Simulation summary

Crystal; Space group; Case; Theory; Remark; Result
Si2N2O; Cmc21; Co-on-Si substitution (CoSi), charge -2, spin 3/2, about C1 symmetry, nucleus: N with 2 Si at 1.65 Å and 1 Co at 1.96 Å, 1.96 Å from the atom with the most spin, the lower in isotropic coupling's size of 2 such; r2SCAN on HSE06 geometries; the sign means little, as η is near 1; ¹⁴N nuclear quadrupole coupling constant -1.15 MHz
gaseous RuH2Cl2; -; -; ωB97M-V//ωB97X-D3(BJ); the singlet is spin-contaminated, so the true gap may be twice this; ΔE(triplet → singlet) 35.6 kJ/mol
zircon (ZrSiO4); -; N-on-O substitution (NO), charge +3, spin 1, about C1 symmetry, nucleus: O with 1 N at 1.29 Å, 1 Si at 1.77 Å and 1 Zr at 2.71 Å, 1.29 Å from the atom with the most spin; r2SCAN on HSE06 geometries; "this charge is never the stable one; a lower, rearranged state exists; in a test radical the isotropic part was over 25% off the all-electron value"; "isotropic part of the ¹⁷O hyperfine tensor -27.7 MHz; A_dip(¹⁷O) (A∥ = A_iso + 2A_dip) 13.8 MHz"
step SiF2CH3* → CH3* + SiF2* on the tetragonal polymorph of MoSi2, (110) facet, Mo/Si-terminated; -; -; optB88-vdW//rev-vdW-DF2; not checked against measurements; reaction energy relative to isolated adsorbed species, without coadsorbate interactions 0.55 eV
loss of one H atom from adsorbed HCOOH to the Ru(0001) surface, leaving HCOO* and H*, at a fluorine precoverage of 11.8 atoms per nm²; -; slab cell with a surface area of 1.02 nm²; RPBE//rev-vdW-DF2; not checked against measurements; reaction energy relative to isolated adsorbed species, without coadsorbate interactions 1.51 eV
Ru2Al3; I4/mmm; Co migration by the vacancy mechanism, on Al's site, paired with a vacancy of Al; r²SCAN; -; "cobalt Bader net charge in the minimum-energy state -0.42 e; μ(Co) in the lowest-energy state 1.93 μ_B; ground-state relaxation volume -8.8 Å^3; nearest cobalt-ruthenium separation in the lowest-energy state 2.49 Å; nearest cobalt-aluminum separation in the lowest-energy state 2.57 Å"
Co at the Σ3(112)[1-10] symmetric tilt GB in fcc Rh; -; substitutional at Rh site, 5.65 solute atoms/nm²; PBEsol; -; magnetic moment of the Co impurity 1.55 μ_B
m-ZrO2; -; interstitial H atom paired with a Ta-on-Zr substitution (H_{i}–Ta_{Zr}), spin-1/2 center with charge +1 and roughly C1 symmetry; PBEsol on HSE06 geometries; this charge is never the stable one; "combined contribution of all hydrogen atoms to the net spin magnetisation 0.02 electrons; combined contribution of all oxygen atoms to the net spin magnetisation 0.28 electrons; combined contribution of all tantalum atoms to the net spin magnetisation 0.51 electrons; combined contribution of all zirconium atoms to the net spin magnetisation 0.20 electrons"
amorphous In-Zn oxide (In:Zn = 1:3); -; "O atom (bonded to 2 In and 2 Zn; 3.45 Å from the defect) at an O vacancy with one H 2.5 Å away (charge -1; as H on metal; the missing O was bonded to 1 In and 3 Zn; the metals nearest to the vacant site are Zn at 1.5 Å, Zn at 1.7 Å, In at 2.1 Å, Zn at 2.1 Å and Zn at 3.1 Å)"; r²SCAN; "not checked against measurements; a learned potential made the glass; it may ionize in a larger cell; metals trap two of the electrons, and in HSE06 such forms are almost never as stable as charge +1; without the cell's charged background, about 0.2 eV higher per unit of positive charge; with the core hole its sign may differ"; "initial-state O 1s core-level binding energy shift relative to the O average in the defect-free film 0.25 eV; initial-state chemical shift of the O 1s XPS binding energy from the same atom's defect-free value 0.02 eV"
the reaction CH3CH* → CH3C* + H* on Al/Cu-terminated θ-CuAl2(101); -; -; RPBE//rev-vdW-DF2; not checked against measurements; reaction energy relative to isolated adsorbed species, without coadsorbate interactions 0.47 eV
a single H adatom on Nb(100); -; -; r2SCAN+rVV10; -; "shortest adatom–Nb bond length at the saddle point of the hop with the lowest activation energy 1.99 Å; hTS of the easiest hop (zero at the clean surface's outermost atom) 1.34 Å; QTAIM (Bader) charge at the saddle point of the lowest-barrier hop -0.59 e; magnitude of the adatom's Hirshfeld spin moment at the transition state of the lowest-barrier hop 0.00 μ_B"
pristine (11-20) facet of AlN; -; "reaction C3H8(g) → CH(CH3)2* + H* (dissociative adsorption; CH(CH3)2 goes to the Al atom and H to the N atom) at two bonded surface atoms (bare Al and bare N), A_cell = 1.07 nm²"; rev-vdW-DF2//r2SCAN+rVV10; not checked against measurements; "reactant Ead (negative for exothermic adsorption) -0.50 eV; reaction energy ΔE (separated reactants → product) -0.55 eV"
single rhodium atom on the (100) face of aluminum; -; -; r2SCAN+rVV10; "this method missed its lab check on metal adatoms; one such structure, met by chance"; adsorption energy from the isolated gas-phase atom, surface-incorporated or rearranged configuration -7.396 eV
hydroxylated (0001) surface of α-Al2O3 with a bridging OH density of 15.3 nm⁻²; -; reaction O-H* + Ni(acac)2 → O-Ni(acac)* + Hacac (first ligand exchange), in-plane supercell area 1.37 nm²; r2SCAN+rVV10; -; d_Ni-O (new bond, final state) 1.95 Å
a-InGaZnO (In:Ga:Zn = 3:1:1); -; "In atom (bonded to 7 O; to 6 O without the defect; 3.09 Å from the defect) at interstitial H (charge -1; as a hydroxyl; nearest metals Zn at 2.6 Å, In at 2.9 Å, In at 2.9 Å, Ga at 3.0 Å and In at 3.1 Å)"; r²SCAN; "not checked against measurements; a learned potential made the glass; it may ionize in a larger cell; metals trap two of the electrons, and in HSE06 such forms are almost never as stable as charge +1; without the cell's charged background, about 0.2 eV higher per unit of positive charge; with the core hole its sign may differ"; "initial-state In 1s core-level binding energy shift relative to the In average in the defect-free film 0.17 eV; initial-state chemical shift of the In 1s XPS binding energy from the same atom's defect-free value 0.20 eV"
the aqueous cleavage of the Si-O bond of Si(NH2)3-OSiH3 (a cluster model of silicon oxynitride) by H2F3⁻; -; 3 further explicit waters, etchant at 1 mol/L, associative path; PBE0-D3(BJ)/SMD//B3LYP-D4; this method missed its lab check; "relative Gibbs energy of intermediate 3 (adduct, 25 °C, separated reactants = 0) -43.1 kJ/mol; Gibbs energy ΔG of the fourth TS (silicon–oxygen bond cleavage and hydrogen transfer) relative to the separate reactants at 25 °C 3.0 kJ/mol; G_rel of the product complex (25 °C, reference: infinitely separated reactants) -42.9 kJ/mol"
Ge(100)-(2×1), with one SH and one H on each dimer, and every SH on the same side of the row; -; etch step (*Ge)2(*GeH)Ge(SH) + HF(g) + H2O(g) → (*Ge)2(*GeH)GeF + H2O(g) + H2S(g) (HF replacing SH, with H2O as the proton's relay), at a site where one Ge atom starts bonded to S at 2.26, Ge at 2.45, Ge at 2.46, Ge at 2.50 Å, 1.28 nm² cell; RPBE//r2SCAN+rVV10; r2SCAN+rVV10 missed its lab check on barriers; "activation energy Ea, referenced to the adsorbed state 1.21 eV; saddle-point energy relative to the separated reactants 0.82 eV; reverse barrier from the adsorbed products 0.16 eV; Ea,overall (largest rise from any state to a later one, incl. desorption) 1.21 eV"
O vacancy with added F near the interface of monoclinic HfO2(001) on amorphous SiO2; -; in the amorphous SiO2, 2.0 Å away from interface 1; HSE06; "one site in one model; a metastable level; the passivant doesn't stay bonded at the defect; this method missed its lab check"; "Et − EV (+1/0, m-HfO2) 5.64 eV; Et − EV (0/-1, m-HfO2) 3.98 eV"
a-InGaZnO (In:Ga:Zn = 1:3:2); -; "Zn atom (bonded to 4 O; 2.48 Å from the defect) at interstitial H (charge +1; as a hydroxyl; nearest metals Zn at 2.5 Å, Zn at 2.5 Å, In at 2.6 Å, In at 2.7 Å and In at 2.8 Å)"; HSE06 on r2SCAN geometries; "such values missed their lab check; a learned potential made the glass"; C_Q(⁶⁷Zn) 21.0 MHz
am-HfO2 with a surface F concentration of 6.7 at./nm²; -; "surface Hf atom (bonded to 3 O and 3 F, and to Cl of the adsorbate; 2.7 Å below the adsorbate-free surface's top heavy atom) beside reacted Si2Cl6 (split into Cl5FSi2 (with F from the slab, on Hf) and Cl (on Hf)), coverage 0.84 × 10¹⁴ cm⁻²"; r2SCAN ΔSCF on r2SCAN+rVV10 geometries; "its lab check passed, but had no case like this; one small patch, and a learned potential made the glass; the surface is metastable, as it has a lower form; other products may be lower; less sure for a transition metal in a compound"; "Hf 4f7/2 BE shift from the substrate signal 0.86 eV; initial-state contribution to the substrate-referenced hafnium 4f7/2 binding-energy shift 0.74 eV; final-state term of ΔEB(Hf 4f7/2) relative to the substrate peak 0.12 eV"
amorphous SiO2 with 4.1 OH per nm²; -; "band of the antisymmetric Si-O stretch of OH bonded to Si (mixed with the bend of OH bonded to Si; one mode per cell) at the reacting site before the step O-H* + SiMe3Cl → O-SiMe3* + HCl, 1.5 nm² cell"; PBEsol; "not checked against measurements; one small patch, and a learned potential made the glass; rough, from few k-points"; IIR per cell (in-plane, x + y) 200 km/mol
In interstitial near the amorphous HfO2/amorphous In3GaZn2O8 interface; -; 6.2 Å into the amorphous In3GaZn2O8 from interface 2, bonded to 6 O at charge +3; HSE06; "one site in one model; shallow levels aren't counted; includes a wider rearrangement of the stack; the defect moves or rebonds away from this site"; charge state stable throughout the band gap of amorphous In3GaZn2O8 3 e
gas-phase TaH2F3···SiH4 adduct formed prior to ligand exchange to TaH3F2 and SiH3F; -; 2S+1 = 1; ωB97X-D3(BJ); -; "Si-F bond distance (bond that forms during the reaction) 3.43 Å; MBO of the Si–F bond that forms in the reaction 0.00"
a-InGaZnO (In:Ga:Zn = 4:1:1); -; O atom (bonded to 2 In and 1 Ga at 1.81 to 2.22 Å), quenched structure 5, no defects; r²SCAN; "such values missed their lab check; a learned potential made the glass"; "C_Q(¹⁷O) 4.42 MHz; asymmetry parameter of the nuclear quadrupole interaction 0.77"
H-terminated Si(111) (one H per surface Si) after addition of 3.5 HCl per nm²; -; recoil ejection of H from the surface, H coordinated to 1 Si of the surface and sitting 0.20 Å below the top atom, one run after a 4.468 eV kick straight out along the normal, lateral cell area 1.15 nm², 0 K; r2SCAN molecular dynamics; -; "normal kinetic energy of the H atom at 1.88 fs 3.81 eV; normal kinetic energy of the H atom at 4.04 fs 2.43 eV; normal kinetic energy of the H atom at 6.77 fs 1.19 eV; normal kinetic energy of the H atom at 10.32 fs 0.61 eV; normal kinetic energy of the H atom at 16.21 fs 0.30 eV"
a 4-atom Al cluster on bare TiC(100); -; lowest form found, unreacted with the surface; RPBE; the same calculation in r2SCAN+rVV10 missed its lab check; "Eb/n relative to isolated adatoms (positive = attractive) 0.78 eV; E_detach (one atom to an isolated adatom) 1.87 eV; formation energy per atom relative to the bulk metal 0.12 eV; binding energy per atom relative to free atoms (positive = bound) 3.04 eV; energy required to break up into separate 2- and 2-atom clusters on the surface 2.40 eV"
alpha-GaN; -; vacant N site paired with a Be-on-Ga substitution (VN–BeGa), spin state with total moment 0 μB for defect charge +2 and 1 μB for defect charge +1; r²SCAN; "one charge is never the lowest (negative U); such values missed their lab check"; "Franck–Condon shift dFC in charge state +2, from the geometry of charge state +1 0.86 eV; SHR in charge state +2, from the geometry of charge state +1 39; accepting-mode phonon energy ħΩ for charge state +2, along the +2/+1 configuration coordinate 19 meV; Franck–Condon shift dFC in charge state +1, from the geometry of charge state +2 0.97 eV; SHR in charge state +1, from the geometry of charge state +2 41; accepting-mode phonon energy ħΩ for charge state +1, along the +2/+1 configuration coordinate 21 meV"
surface reaction CH3CH2OH_ads → CH3CH2O_ads + H_ads on Mo(110) with 2.9 × 10¹⁴ cm⁻² of preadsorbed (CH3)3CN; -; slab cell with a surface area of 1.75 nm²; rev-vdW-DF2; "this method missed its lab check on clean surfaces' barriers; the clean surface's cell may differ in width"; difference in gas-referenced transition-state energy between the covered and clean surfaces (covered − clean) 0.43 eV
4H-SiC; P63mc; N-on-C substitution paired with a Cl-on-C substitution (NC–ClC), 4H polytype, charge +1, spin 1/2, on the hexagonal site of C and the hexagonal site of C, about C1 symmetry, nucleus: C with 4 Si at 1.87 to 1.89 Å, 4.36 Å from the atom with the most spin; DD-PBE0 on HSE06 geometries; -; "A_iso(¹³C) 21.0 MHz; ¹³C anisotropic hyperfine parameter b (A∥ = a + 2b) 1.18 MHz; site spin magnetisation (Voronoi-cell integration) 0.013 electrons"
SiHCl3* → SiHCl2* + Cl* on Si-terminated CoSi2(111) with 9.0 Cl nm⁻² preadsorbed; -; slab cell with a surface area of 1.12 nm²; RPBE//rev-vdW-DF2; "the barrier may be too high, as the path starts above the reactants' lowest state; the saddle has no imaginary mode on a rigid slab; may include a further rebuilding of the surface; the saddle is mainly another motion than the bond's breaking"; "transition-state energy referenced to the vapor-phase reactant 5.33 eV; difference in gas-referenced transition-state energy between the covered and clean surfaces (covered − clean) 3.79 eV"
a-Si4O5N2; -; reaction Si-O + HBr → Si-Br + H-O of one molecule with one Si-O bond, single site chosen for a low-energy TS and product: bond length 1.64 Å, Si under attack bound to 3 O and 1 N, departing O bound to 2 Si with a bond angle of 94°; transition-state theory on r2SCAN+rVV10; "not checked against measurements; a learned potential made the glass; rough, as the saddle's unstable mode wasn't resolved; no tunnelling or back reaction"; log10 of the frequency factor in s⁻¹ at 900 °C, zero-point term included 11.7
HfC; Fm-3m; cleavage on the (111) plane, separated into stepped faces in a 6.56 Å by 6.56 Å, 60° simulation cell; r²SCAN; "not checked against measurements; r2SCAN probably overstates the clean faces' magnetism; may depend on the slab's thickness"; work of cleavage into two relaxed surfaces with the energetically most favourable structure found at the r2SCAN level 6.70 J m-2